DFT results

## L12 TaCo3, (111) surface plane, 10.4 Å thin film
MS2 results
DOS within ~0.2 eV of EF: 0.823 states/eV per atom

## PtSeTe (P3m1)
GGA-PBE results
DOS within ~0.2 eV of EF: 0.323 states/eV per atom

## CoNiSi2, (010)-oriented slab, roughly 12 angstroms thick, using the ordered phase's crystallographic axes
PW91 results
DOS within ~0.2 eV of EF: 0.476 states/eV per atom

## RuPd2NiGe2 (P-4m2), (001) surface plane, 6.4 Å thin film
r²SCAN results
DOS within ~0.2 eV of EF: 1.035 states/eV per atom

## α-SnO
rev-vdW-DF2 results
DOS within ~0.2 eV of EF: 0.034 states/eV per atom

## GaAl2 (I4/mmm)
DFT-LDA results
DOS within ~0.2 eV of EF: 0.422 states/eV per atom

## Ni3Sn4 (C2/m), (001) surface, 5.0 Å film
DFT-LDA results
DOS within ~0.2 eV of EF: 0.695 states/eV per atom

## hcp Cu (P6_3/mmc)
PBEsol+D3(BJ) results
DOS within ~0.2 eV of EF: 0.333 states/eV per atom
average vF: 9.657 10⁵ m/s

## PdSe2 (Pa-3), (010) surface plane, 12.5 Å thin film
GGA-PBE results
DOS within ~0.2 eV of EF: 0.452 states/eV per atom

## HfWC (P3m1), (11-20) surface, 6.2 Å film
GGA-PBEsol results
DOS within ~0.2 eV of EF: 0.640 states/eV per atom

## rock-salt ZrN (Fm-3m), (110) surface, 9.7 Å film
rev-vdW-DF2 results
DOS within ~0.2 eV of EF: 0.381 states/eV per atom

## Ni3In2Bi2 (C2/m)
DFT-LDA results
DOS within ~0.2 eV of EF: 0.498 states/eV per atom

## RhCo (Pmmn), (100) surface plane, 7.8 Å thin film
r²SCAN results
DOS within ~0.2 eV of EF: 0.860 states/eV per atom
electron spin polarization in an energy window around EF: -37.47 %
maximum site-projected spin moment: 2.187 μ_B

## NiAs-type LaI, (11-20) surface plane, 9.9 Å thin film
GGA-PBE results
DOS within ~0.2 eV of EF: 0.923 states/eV per atom

## Ta2Si (I4/mcm), (101) surface plane, 5.9 Å thin film
GGA-PBE results
DOS within ~0.2 eV of EF: 0.903 states/eV per atom

## CeB6 (Pm-3m)
GGA-PBE results
remark: doubtful
DOS within ~0.2 eV of EF: 0.734 states/eV per atom
electron spin polarization in an energy window around EF: 62.70 %

## HfRh3 (Pm-3m), (111) surface plane, 4.5 Å thin film
GGA-PBE results
DOS within ~0.2 eV of EF: 1.229 states/eV per atom

## delta′-NbN, (10-10) surface plane, 12.9 Å thin film
optB86b-vdW results
DOS within ~0.2 eV of EF: 0.465 states/eV per atom

## Li3Al2 (R-3m), (0001) surface plane, 9.4 Å thin film
r²SCAN results
DOS within ~0.2 eV of EF: 0.406 states/eV per atom

## hcp Ru (P6_3/mmc), (10-10) surface plane, 11.8 Å thin film
GGA-PBE results
DOS within ~0.2 eV of EF: 1.209 states/eV per atom

## MoReS4 (Pm)
PBE+SOC results
DOS within ~0.2 eV of EF: 0.469 states/eV per atom

## FeSb2 (Pnnm), (110) surface plane, 8.6 Å thin film
GGA-PBE results
remark: doubtful
DOS within ~0.2 eV of EF: 1.173 states/eV per atom

## BaCr2As2 (I4/mmm), (101) surface plane, 11.5 Å thin film
GGA-PBEsol results
remark: not the ground state
DOS within ~0.2 eV of EF: 0.760 states/eV per atom
electron spin polarization in an energy window around EF: -6.11 %
maximum site-projected spin moment: 3.103 μ_B

## AuPt, (110)-oriented slab, thickness ~8 Å, Al replacing the outermost Au atoms
GGA-PBE results
DOS within ~0.2 eV of EF: 0.420 states/eV per atom